Crystal	Symmetry	Case	Theory	Remark	Result
Al$_2$SSe	-	neutral Al antisite on the Se site in a sheet, 36 atoms per supercell	PBEsol	-	height between the outermost atoms 5.067 Å; mean outward shift of the defect site's first shell of neighbours 0.401 Å; largest shift of a host atom 0.440 Å
hafnium zirconium platinum sulfide HfZrPtS$_6$	-	neutral S antisite on the Pt site in a sheet, 36 atoms per supercell	PBE	-	height between the outermost atoms 3.001 Å; mean outward shift of the defect site's first shell of neighbours 0.072 Å; largest shift of a host atom 0.226 Å
monoclinic MoTe$_2$	-	free-standing 2D crystal, layer count 2	PBE+D3(BJ)	doubtful	height between the outermost atoms 10.87 Å; mean spacing of the layers 6.749 Å
Ga4TeSeS2	-	neutral S vacancy (site 1 of 2) in a sheet, 32-atom cell	r²SCAN	-	height between the outermost atoms 5.041 Å; mean outward shift of the defect site's first shell of neighbours -0.157 Å; largest shift of a host atom 0.316 Å
CdH2O2	P-3m1	sheet, 3 layers	r2SCAN+rVV10	-	height between the outermost atoms 13.33 Å; mean spacing of the layers 4.586 Å
S$_5$SeSn$_2$Ta	-	neutral Se-site vacancy in a sheet, 36 atoms per supercell	PBEsol	-	height between the outermost atoms 3.362 Å; mean outward shift of the defect site's first shell of neighbours 0.204 Å; largest shift of a host atom 0.403 Å
Bi$_3$S$_3$SbTe$_3$	-	neutral S-site vacancy (next to 5 Bi and 1 Sb) in a sheet, 20 atoms per supercell	PBE	-	height between the outermost atoms 7.131 Å; mean outward shift of the defect site's first shell of neighbours -0.104 Å; largest shift of a host atom 0.183 Å
AsFe$_2$I	P4mm, No. 99	free-standing 2D crystal, layer count 4	PBE+D3(BJ)	doubtful	height between the outermost atoms 21.91 Å; mean spacing of the layers 6.081 Å
GeBiSbTe4	-	neutral Ge vacancy (V_Ge) in a sheet, 28-atom cell	LDA	-	height between the outermost atoms 10.86 Å; mean outward shift of the defect site's first shell of neighbours -0.292 Å; largest shift of a host atom 0.305 Å
tin selenide SnSe$_2$	-	neutral Sn antisite on the Se site in a sheet, supercell of 36 atoms at an in-plane biaxial strain of +1.5%	PBEsol	-	height between the outermost atoms 3.958 Å; mean outward shift of the defect site's first shell of neighbours 0.173 Å; largest shift of a host atom 0.725 Å
copper telluride CuTe	-	P atom occupying a Te lattice site in a sheet, 12.5% P-doped	PBE	-	height between the outermost atoms 4.016 Å; mean distance from the doped site to its 4 nearest neighbours 2.394 Å; change in area per atom -5.072 %
Sb$_2$SeTe$_2$	-	P atom occupying a Se lattice site in a sheet, 14.3% P-doped	PBE	-	height between the outermost atoms 7.339 Å; mean distance from the doped site to its 3 nearest neighbours 2.651 Å; change in area per atom -0.848 %
WS2	-	neutral W vacancy in a sheet, 36-atom cell	PBEsol	-	height between the outermost atoms 3.135 Å; mean outward shift of the defect site's first shell of neighbours 0.033 Å; largest shift of a host atom 0.055 Å
CaH2O2	P-3m1	sheet, 3 layers	PBE+D3(BJ)	-	height between the outermost atoms 13.78 Å; mean spacing of the layers 4.770 Å
brucite-type FeH$_2$O$_2$	-	free-standing 2D crystal, layer count 5	rev-vdW-DF2	-	height between the outermost atoms 22.88 Å; mean spacing of the layers 4.685 Å
AsGe$_2$P	-	Si atom occupying an As lattice site (site 3 of 3) in a sheet, 16.7% Si-doped	PBE	-	height between the outermost atoms 5.013 Å; mean distance from the doped site to its 3 nearest neighbours 2.398 Å; change in area per atom 0.818 %